Simulation summary

[LAK on r2SCAN geometries] amorphous In-Ga-Zn oxide (In:Ga:Zn = 5:1:6), Zn atom (bonded to 4 O; 3.48 Å from the defect) at an O vacancy holding two H (charge 0; as one H on metal and a hydroxyl; the missing O was bonded to 2 In and 1 Ga; nearest metals Ga at 1.9 Å, In at 2.3 Å, In at 2.5 Å, Zn at 3.2 Å and Zn at 3.8 Å) (remark: such values missed their lab check; a learned potential made the glass; it may ionize in a larger cell): C_Q(⁶⁷Zn) = 22.3 MHz
[r2SCAN with a full core hole] a-Ga-Zn-O (cation ratio Ga:Zn = 1:2), O atom (neighbours Zn at 1.97 Å (which has 4 O), Zn at 1.97 Å (4 O), Zn at 1.98 Å (4 O), Zn at 2.25 Å (4 O); 2.31 Å from the defect) at an O vacancy (charge 0; the missing O was bonded to 4 Zn; nearest metals Zn at 1.7 Å, Zn at 1.8 Å, Zn at 2.0 Å, Zn at 3.1 Å and Zn at 3.3 Å) (remark: such values missed their lab check; a learned potential made the glass): O K-edge XANES onset shift (same atom, with defect minus without) = -0.06 eV, ΔE_centroid (O K-edge XAS, relative to the same atom without the defect) = -0.13 eV
[r2SCAN+rVV10//rev-vdW-DF2] atomic Cl adsorbed on Si-terminated CoSi2(111) precovered with 0.7 iPr-dad per nm², 1.49 nm² cell, iPr-dad: 1,4-diisopropyl-1,4-diazabutadiene (remark: the same calculation in rev-vdW-DF2 missed its lab check on clean surfaces; the clean surface's cell may differ in width): weakening of adsorption relative to the clean surface (positive if weaker) = 0.02 eV
[r2SCAN meta-GGA] tetragonal GeO2, N dopant on an O site paired with a Ga dopant on a Ge site, charge +4, C1 symmetry, local vibrational mode: the 2nd highest of 2 found about its light atoms, mainly a stretch of O-N: KE(defect N)/KE(mode) = 0.64, fraction of the mode's kinetic energy on one O atom 1.28 Å from the defect N atom = 0.27, fraction of the mode's kinetic energy on one O atom 1.26 Å from the defect N atom = 0.06, polar angle θ of the displacement relative to c (defect N) = 38 deg
[CCSD(T)//ωB97X-D3(BJ)] gaseous GeH(OMe)3, name: trimethoxygermane (remark: not checked against measurements): vertical ionization potential = 10.40 eV, adiabatic ionization energy = 9.64 eV
[harmonic transition-state theory on RPBE//rev-vdW-DF2] SiH2SiH2SiH2* → SiH2SiH2* + SiH2* on Si-terminated Mo5Si3(110) (remark: the saddle has no imaginary mode on a rigid slab): lg(k_fwd/s⁻¹) at 200 °C = 3.2, lg(k_fwd/s⁻¹) at 300 °C = 4.9, lg(k_fwd/s⁻¹) at 400 °C = 6.0, log10 of the reverse rate constant in s⁻¹ at 300 °C, per site at unit coverages = 6.1
[HSE06 on r2SCAN geometries] a-In-Ga-O (cation ratio In:Ga = 1:5), O atom (bonded to 3 Ga; 3.36 Å from the defect) at an O vacancy (charge 0; the missing O was bonded to 3 Ga; nearest metals Ga at 1.5 Å, Ga at 1.6 Å, Ga at 2.3 Å, In at 3.5 Å and Ga at 3.7 Å) (remark: such values missed their lab check; a learned potential made the glass): ¹⁷O NMR quadrupolar coupling parameter C_Q = 6.26 MHz
[r2SCAN meta-GGA] InGaZnO4:W (R3m) at a doping concentration of 7.7×10²⁰ cm⁻³ (6.25% of Zn replaced), Ga–Zn layer-segregated crystal, periodically repeated neutral dopant, fixed undoped r2SCAN cell, 3m-symmetric site, no spin–orbit coupling (remark: not checked against measurements): mean energy of the lowest majority-spin W d level in the conduction band above the valence band edge = 2.24 eV, minimum energy of the lowest spin-majority W d level in the CB, measured from the valence band maximum = 2.22 eV, upper edge of the lowest majority-spin W d band in the conduction band, above the VBM = 2.24 eV, occupied fraction of the lowest W d-derived majority-spin level inside the conduction band = 100 %, W contribution to the lowest W d level in the conduction band, majority-spin channel = 70 %
[DFT (PBEsol)] Rh(111) (clean), band of the C-O stretch of O bonded to C and Rh (one mode per cell) at the reacting site after the step CoCp(CO)2 → Co(C5H5)(CO)* + CO*, slab model with a cell area of 1.0 nm² (remark: such values missed their lab check in r2SCAN+rVV10; the product may have lower forms): harmonic wavenumber = 1456 1/cm
[r2SCAN+rVV10] F-covered monoclinic ZrO2(-111), 18.0 F atoms/nm², reaction Zr* + 4 F* + 3 Ga(NMe2)3(g) → Zr vacancy + ZrF(NMe2)3(g) + 3 GaF(NMe2)2(g) at a top Zr atom (originally bonded to 6 F; already out on the surface, 6.4 Å from its lattice site), reconstructed surface, 1.33 nm² cell (remark: this method missed its lab check on which materials etch; the last uptake includes an O atom's return to its site; the surface has many rebuilt forms, and lower ones may exist; the surface is metastable, as it has a lower form): overall reaction energy, normalised to the number of atoms removed = 3.87 eV
[r2SCAN with semicore states] amorphous In-Ga-Zn oxide (In:Ga:Zn = 1:4:1), Ga atom (bonded to 4 O at 1.83 to 1.91 Å) (the highest in coupling of 3 such), defect-free, quenched sample 8 (remark: such values missed their lab check; a learned potential made the glass): nuclear quadrupole coupling constant C_Q of ⁷¹Ga = 12.9 MHz
[HSE06 on r2SCAN geometries] a-In-Ga-O (cation ratio In:Ga = 1:2), In atom (bonded to 5 O; 2.95 Å from the defect) at interstitial H (charge -1; as H on metal; nearest metals In at 1.8 Å, Ga at 2.3 Å, Ga at 2.5 Å, In at 3.0 Å and In at 3.1 Å) (remark: such values missed their lab check, which had only other elements; a learned potential made the glass; usually not the lowest form at this charge; the sign means little, as η is near 1): QCC C_Q for In-115 = 324 MHz
[r2SCAN molecular dynamics] reconstructed a-SiO2 surface with OH, recoil ejection of Si(OH) from the surface, COM kick to Si(OH) along the outward normal, E_recoil = 25.65 eV, 3 Si-O bonds to slab, group's Si at depth 1.69 Å from topmost atom, A_cell = 1.45 nm², T = 0 K, one run (remark: a learned potential made the glass): vertical displacement of Si(OH) at 55.2 fs = 3.56 Å, vertical displacement of Si(OH) at 66.03 fs = 4.00 Å, vertical displacement of Si(OH) at 80.16 fs = 4.54 Å
[HSE06 on r2SCAN geometries] amorphous mixed oxide of indium, gallium and zinc in the atomic proportions 3:1:1, In atom (bonded to 6 O; 3.19 Å from the defect) at an O vacancy with one H 3.9 Å away (charge +1; as H on metal; the missing O was bonded to 1 In and 3 Zn; the metals nearest to the vacant site are Zn at 2.0 Å, Zn at 2.1 Å, Zn at 2.4 Å, In at 2.5 Å and In at 3.0 Å) (remark: such values missed their lab check, which had only other elements; a learned potential made the glass): QCC C_Q for In-115 = -351 MHz
[r2SCAN with semicore states] amorphous Ga-Zn oxide (Ga:Zn = 2:1), O atom (bonded to 2 Ga and 1 Zn at 1.83 to 2.11 Å), defect-free, quenched sample 7 (remark: such values missed their lab check; a learned potential made the glass): ¹⁷O NMR quadrupolar coupling parameter C_Q = -5.56 MHz
[transition-state theory on r2SCAN+rVV10] amorphous phase of Zn2SiO4, reaction Zn-O + H2 → Zn-H + H-O of one molecule with one Zn-O bond, one site picked for a low TS, d(Zn–O) = 3.4 Å, CN(attacked Zn) = 3 O, CN(leaving O) = 1 Si + 1 Zn, angles to the bond at O = 107°, 120° (remark: not checked against measurements; a learned potential made the glass; other bonds change too; may be several orders of magnitude too high; the search is unsure in glasses with a metal; reducing the cations instead may be far more favourable; the attacked bond doesn't fully break; counted from a lower form of the glass; no tunnelling or back reaction): log10 of the rate in s⁻¹, normalized per bond, at the equilibrium gas loading for 1 bar and 25 °C = 5.6
[HSE06-D3(BJ)//r2SCAN+rVV10] hydroxylated monoclinic HfO2(-111) surface with terminal and bridging OH densities of 2.3 and 2.3 nm⁻², respectively, reaction O-H* + Sb(OEt)3 → O-Sb(OEt)2* + EtOH (first ligand exchange), 1.31 nm² simulation cell (remark: not checked against measurements; other bonds change too): adsorption energy prior to reaction, negative for binding = -2.61 eV, reaction energy with both reactants and products at infinite separation = -1.34 eV, reaction energy excluding product desorption (separated reactants to adsorbed products) = -2.40 eV, ΔE_des of the gaseous product = 1.05 eV
[binary-encounter-Bethe (BEB) theory on G0W0 levels//ωB97X-D3(BJ)] gaseous MoO2(OH), name: hydroxodioxomolybdenum (remark: not checked against measurements): electron-impact total ionization cross section (TICS) at 70 eV = 9.50 Å², electron-impact total ionization cross section (TICS) at 100 eV = 9.68 Å², electron-impact total ionization cross section (TICS) at 200 eV = 8.27 Å², electron-impact total ionization cross section (TICS) at 500 eV = 5.16 Å², electron-impact total ionization cross section (TICS) at 1000 eV = 3.21 Å²
[r2SCAN on r2SCAN+rVV10 geometries] bare Co(0001), Al atom (bonded to 4 Co of the surface) of the adsorbed product of the step AlMe* → Al* + Me* (earlier: AlMe3 monomer dissociates at its bond to Me, then the fragment gives Me to the face), coverage 1.19 per nm² (remark: the product may have lower forms): Al Bader charge (ground state) = 0.86 e, net Bader charge of the core-ionized aluminum atom, core-hole charge included = 0.09 e, spin magnetic moment localised on the aluminum site in the ground state (GS) = 0.01 Bohr magnetons, local spin magnetic moment on Al in the core-hole state = -0.14 Bohr magnetons, Bader electrons gained by the adsorbate upon core-hole creation (overestimates the charge transfer) = 1.73
[RPBE] Si at the coincidence interface of Ir(111) with N-terminated wurtzite AlN(000-1), one solute atom per 0.77 nm², matched at 4:3 surface cells, rotated by 30°, AlN strained by 1% and 1% (remark: the same calculation in r2SCAN missed its lab check; an idealized interface, with no sites tried inside the AlN; the fracture surfaces are metastable): Δ(2γ_int) per solute atom in the Rice-Wang model, solute on the Ir fracture surface (negative = embrittling) = -0.36 eV
[DFT-LDA] antipolar orthorhombic (Pbca) Hf0.5Zr0.5O2 where La occupies 6.25% of the cation sites and the O sublattice has 1.56% compensating and 3.12% uncompensated vacancies, stress-free, Hf15Zr15La2O61 SQS supercell, one configuration (remark: not checked against measurements): pseudocubic short-axis length = 4.981 Å, middle pseudocubic lattice parameter = 5.042 Å, longest pseudocubic lattice constant = 5.217 Å
[optB88-vdW//rev-vdW-DF2] Cl loss from SiH3Cl* to give SiH3* and Cl* on the Si-terminated (112) facet of tetragonal-phase MoSi2 already carrying 5.6 I adatoms per nm², periodic surface cell of 1.24 square nanometres (remark: not checked against measurements; the surface itself rearranges; the search may have missed a lower arrangement of the layer): ΔE of reaction with adsorbates at infinite separation = 0.28 eV
[r2SCAN+rVV10//rev-vdW-DF2] H2O* scission to OH* + H* on Si-terminated PtSi (011) (axis convention b < a < c) precovered by 15.8 Si nm⁻², periodic surface cell of 1.58 square nanometres (remark: not checked against measurements; the surface itself rearranges; the layer rearranges into a lower form than its reference; an adsorbed state may be short-lived; the search may have missed a lower arrangement of the layer): ΔE of reaction with adsorbates at infinite separation = -1.70 eV
[r2SCAN meta-GGA] hexagonal NbSi2 in P6222, dissolved Ge, chemical-potential range limited by precipitation of the pure elements or by vacancies forming spontaneously, without other compounds as competing phases (remark: not checked against measurements): equilibrium interstitial diffusion activation energy Q in the Nb-rich limit, measured from its lowest-energy site = 4.93 eV, equilibrium interstitial diffusion activation energy Q in the Si-rich limit, measured from its lowest-energy site = 4.13 eV